DFT results

RPBE on r2SCAN+rVV10 geometries gives a shorted Hf0.5Zr0.5O2-based FeCAP (Pca21 phase, (111) orientation) with Pt(111) electrodes (6 cation planes thick, ordered alloy, fcc Pt strained to fit the film, abrupt single-domain model, polarization counted from cubic fluorite, with 1/2 O removed for each outermost cation at its top interface, polarized toward the top interface) (remark: not checked against measurements; an electrode reconstructed) an out-of-plane internal field E_int in the film (positive if parallel to the polarization) of -1.4 MV/cm.
RPBE on r2SCAN+rVV10 geometries predicts that a ferroelectric Pca2_1 Hf0.5Zr0.5O2(001) film sandwiched between Ta-terminated TaN(111) electrodes under short-circuit conditions (8 cation planes thick, ordered alloy, rock-salt TaN strained to fit the film, abrupt single-domain model, polarization counted from cubic fluorite, with 1 O added for each outermost cation at its top interface, polarized toward the top interface) (remark: not checked against measurements; an electrode reconstructed) has an out-of-plane internal field E_int in the film (positive if parallel to the polarization) of -1.5 MV/cm.
r2SCAN+rVV10 gives a shorted capacitor of wurtzite Al0.67Sc0.33N (0001) between Ti-ended TiN(111) electrodes (8 cation planes thick, ordered alloy with zigzag chains of the rarer cation, rock-salt TiN strained to fit the film, abrupt single-domain model, with Pt in place of the metal of the electrode's first plane at its top interface, polarized toward the top interface) (remark: not checked against measurements; the electrode is strained by up to 5.6%; an electrode reconstructed) an out-of-plane internal field E_int in the film (positive if parallel to the polarization) of 9.3 MV/cm.
LDA on r2SCAN+rVV10 geometries predicts that a shorted capacitor of polar (Pca21) ZrO2 (111) between Ru(0001) electrodes (6 cation planes thick, hcp Ru strained to fit the film, abrupt single-domain model, polarization counted from cubic fluorite, with 1 O removed for each outermost cation at its top interface, polarized away from the top interface) (remark: not checked against measurements) has an out-of-plane internal field E_int in the film (positive if parallel to the polarization) of 2.4 MV/cm.
TASK on r2SCAN+rVV10 geometries predicts that a short-circuited capacitor of tetragonal P4mm PbTiO3 (001) between a SrO-terminated SrRuO3(001) bottom electrode and an Ir(001) top electrode (17-cation-plane film with TiO2 terminations, cubic-perovskite SrRuO3 and fcc Ir matched to the film in-plane lattice, sharp interfaces, single domain, P pointing toward the bottom interface) (remark: not checked against measurements; carriers spilled into the film in r2SCAN+rVV10, so barriers and fields reflect a pinned band edge, not the interface) has an out-of-plane internal field E_int in the film (positive if parallel to the polarization) of -3.4 MV/cm.
RPBE on r2SCAN+rVV10 geometries gives a shorted capacitor of tetragonal (P42/nmc) Hf0.5Zr0.5O2 (100) between RuAl(110) electrodes (8 cation planes thick, ordered alloy, clamped to the polar phase's lattice, pseudocubic indices, fourfold axis in the plane along the polar phase's long axis, CsCl-type RuAl strained to fit the film, abrupt single-domain model) (remark: not checked against measurements) a strength of the electric field in the film perpendicular to its plane of 0.1 MV/cm.
RPBE on r2SCAN+rVV10 geometries predicts that a shorted capacitor of wurtzite Ga0.67Sc0.33N (0001) between Zr-ended ZrN(111) electrodes (8 cation planes thick, ordered alloy with zigzag chains of the rarer cation, rock-salt ZrN strained to fit the film, single domain) (remark: not checked against measurements; an interface reacted; carriers spilled into the film in r2SCAN+rVV10, so barriers and fields reflect a pinned band edge, not the interface) has an out-of-plane internal field E_int in the film (positive if parallel to the polarization) of 6.9 MV/cm.
RPBE on r2SCAN+rVV10 geometries predicts that a ferroelectric Pca2_1 ZrO2(001) film sandwiched between Ti-terminated TiN(111) electrodes under short-circuit conditions (8 cation planes thick, rock-salt TiN strained to fit the film, abrupt single-domain model, polarization counted from cubic fluorite, with 1/2 H added for each outermost cation at its top interface, polarized toward the top interface) (remark: not checked against measurements) has an out-of-plane internal field E_int in the film (positive if parallel to the polarization) of -1.4 MV/cm.
PBEsol on r2SCAN+rVV10 geometries predicts that a ferroelectric Pca2_1 Hf0.5Zr0.5O2(001) film sandwiched between Rh(110) electrodes under short-circuit conditions (film thickness 8 cation planes, chemically ordered alloy, face-centered cubic rhodium strained in-plane to match the film, atomically sharp interfaces, single-domain state, P measured from cubic fluorite) (remark: not checked against measurements) has an out-of-plane internal field E_int in the film (positive if parallel to the polarization) of 2.2 MV/cm.
r2SCAN+rVV10 predicts that the Ta(111)/w-Al0.86Sc0.14N(0001)/Ta(111) capacitor in short circuit (bcc tantalum constrained to the film's in-plane cell, ordered alloy 8 cationic layers thick with minority cations along zigzag chains, one domain, sharp interfaces) (remark: not checked against measurements; an electrode reconstructed) has an out-of-plane internal field E_int in the film (positive if parallel to the polarization) of -0.3 MV/cm.
RPBE on r2SCAN+rVV10 geometries gives a shorted capacitor of tetragonal (P4mm) KNbO3 (001) between NbO2-ended SrNbO3(001) electrodes (17 cation planes thick, ending in KO, cubic perovskite SrNbO3 strained to fit the film, started as one domain, polarity named as it started) (remark: not checked against measurements; the film split into two opposed domains, so its polarization and field are only means; sensitive to the k-mesh; carriers spilled into the film in r2SCAN+rVV10, so barriers and fields reflect a pinned band edge, not the interface; rough, as the potential in the film isn't linear) an out-of-plane internal field E_int in the film (positive if parallel to the polarization) of 0.0 MV/cm.
PBEsol on r2SCAN+rVV10 geometries predicts that a ferroelectric Pca2_1 Hf0.5Zr0.5O2(001) film sandwiched between O-terminated RuO2(100) electrodes under short-circuit conditions (8 cation planes thick, ordered alloy, rutile RuO2 strained to fit the film, abrupt single-domain model, polarization counted from cubic fluorite, with 1/2 O removed and 1/2 N added for each outermost cation at its top interface, polarized away from the top interface) (remark: not checked against measurements; an electrode reconstructed; sensitive to spin) has an out-of-plane internal field E_int in the film (positive if parallel to the polarization) of -5.0 MV/cm.
LDA on r2SCAN+rVV10 geometries gives a shorted capacitor of tetragonal (P4mm) PbTiO3 (001) on SrO-ended SrRuO3(001) and under SrO-ended SrMoO3(001) (17 cation planes thick, ending in TiO2, cubic perovskite SrRuO3 and cubic perovskite SrMoO3 strained to fit the film, abrupt single-domain model, polarized away from the top interface) (remark: not checked against measurements; carriers spilled into the film in r2SCAN+rVV10, so barriers and fields reflect a pinned band edge, not the interface) an out-of-plane internal field E_int in the film (positive if parallel to the polarization) of -2.9 MV/cm.
r2SCAN+rVV10 predicts that a shorted capacitor of polar (Pca21) HfO2 (001) between Mo(110) electrodes (8 cation planes thick, bcc Mo strained to fit the film, abrupt single-domain model, polarization counted from cubic fluorite, with 1/2 O removed for each outermost cation at its top interface, polarized toward the top interface) (remark: not checked against measurements) has an out-of-plane internal field E_int in the film (positive if parallel to the polarization) of -4.4 MV/cm.
PBEsol on r2SCAN+rVV10 geometries predicts that tetragonal (P4mm) PbTiO3(001) sandwiched between short-circuited Pt(001) electrodes (17 cation layers with PbO termination, fcc Pt coherently strained to the film in-plane, ideal abrupt interfaces, single domain, full Ba substitution of the outermost cation plane at the top interface, polarization directed away from the bottom interface) (remark: not checked against measurements; carriers spilled into the film in r2SCAN+rVV10, so barriers and fields reflect a pinned band edge, not the interface) has an out-of-plane internal field E_int in the film (positive if parallel to the polarization) of -3.4 MV/cm.
TASK on r2SCAN+rVV10 geometries predicts that a shorted capacitor of wurtzite Al0.86B0.14N (0001) between Ta(111) electrodes (8 cation planes thick, ordered alloy with zigzag chains of the rarer cation, bcc Ta strained to fit the film, single domain) (remark: not checked against measurements; an electrode reconstructed; an interface reacted) has an out-of-plane internal field E_int in the film (positive if parallel to the polarization) of -2.2 MV/cm.